Calculated properties

| formula | symmetry | system | theory | result |
|---|---|---|---|---|
| trigonal N2NbTa | P-3m1 | on the lattice of TaMoN2 | DFT-r2SCAN | mean nearest-neighbour distance 2.197 Å; ⟨d⟩ from the Nb site to its 6 NNs 2.209 Å |
| tetragonal CrNi9Sc2 | P4/mmm | +1.5% uniaxial strain along [001], other dimensions held | DFT-PBEsol | mean nearest-neighbour distance 2.491 Å; shortest Ni–neighbor distance in the first coordination shell 2.443 Å; first-shell Ni bond distance (max.) 2.671 Å |
| monoclinic CdCs4Ge2Mg | C2/m | on the lattice of Cs4MgCdPb2 | DFT-r2SCAN | mean nearest-neighbour distance 3.363 Å; ⟨d⟩ from the Ge site to its 2 NNs 2.644 Å |
| Y4SnTe4 | C2/m | +1.5% biaxial strain in the (100) plane, other dimensions held | DFT-r2SCAN | mean nearest-neighbour distance 3.096 Å; shortest Y–neighbor distance in the first coordination shell 3.081 Å; first-shell Y bond distance (max.) 3.181 Å |
| monoclinic P5Y | P21/m | +3% uniaxial strain along [100], other dimensions held | DFT-HSE06 | mean nearest-neighbour distance 2.297 Å; shortest P–neighbor distance in the first coordination shell 2.159 Å; first-shell P bond distance (max.) 2.203 Å |
| trigonal AgAuPd2Sn4 | P-3m1 | +1.5% uniaxial strain along [0001], other dimensions held | DFT-r2SCAN | mean nearest-neighbour distance 2.776 Å; shortest Sn–neighbor distance in the first coordination shell 2.737 Å; first-shell Sn bond distance (max.) 2.886 Å |
| triclinic Ag2BaS2SeTeV | P1 | on the lattice of BaAg2HfTeS2Se | DFT-PBEsol | mean nearest-neighbour distance 2.506 Å; ⟨d⟩ from the V site to its 4 NNs 2.350 Å |
| monoclinic Ge4Ir5Ni | Pm | on the lattice of Co5NiGe4 | DFT-PBEsol | mean nearest-neighbour distance 2.298 Å; ⟨d⟩ from the Ir site to its 11 NNs 2.600 Å |
| Zr2SnS2Se4 | P3m1 | on the lattice of Zr2TiS2Se4 | r2SCAN+D3(BJ) | mean nearest-neighbour distance 2.629 Å; ⟨d⟩ from the Sn site to its 6 NNs 2.666 Å |
| GeC | R3m | on the lattice of SiC | DFT-r2SCAN | mean nearest-neighbour distance 1.885 Å; ⟨d⟩ from the Ge site to its 4 NNs 1.886 Å |
| monoclinic Co4Nb8Sb3Sn | Cm | on the lattice of Hf8Co4SnSb3 | DFT-PBEsol | mean nearest-neighbour distance 2.559 Å; mean distance between the Nb site and its first-shell neighbors 2.572 Å |
| CdZn7O8 | P3m1 | +2% biaxial strain in the (11-20) plane, other dimensions held | DFT-HSE06 | mean nearest-neighbour distance 2.020 Å; shortest Zn–neighbor distance in the first coordination shell 2.000 Å; first-shell Zn bond distance (max.) 2.030 Å |
| tetragonal Cu2DySi2 | I4/mmm | +2% uniaxial strain along [001], other dimensions held | DFT-PBEsol | mean nearest-neighbour distance 2.504 Å; shortest Cu–neighbor distance in the first coordination shell 2.381 Å; first-shell Cu bond distance (max.) 2.381 Å |
| tetragonal Ca2CoCu2O2S2 | I4/mmm | on the lattice of Sr2Cu2CoO2S2 | DFT-PBEsol | mean nearest-neighbour distance 2.263 Å; ⟨d⟩ from the Ca site to its 4 NNs 2.506 Å |
| rhombohedral MnNiTe | R3m | on the lattice of MnPdTe | DFT-PBEsol | mean nearest-neighbour distance 2.679 Å; ⟨d⟩ from the Ni site to its 8 NNs 2.693 Å |
| orthorhombic In6O8TaV | Pmm2 | +1.6% biaxial strain in the (001) plane, other dimensions held | DFT-HSE06 | mean nearest-neighbour distance 2.016 Å; shortest Ta–neighbor distance in the first coordination shell 1.842 Å; first-shell Ta bond distance (max.) 1.876 Å |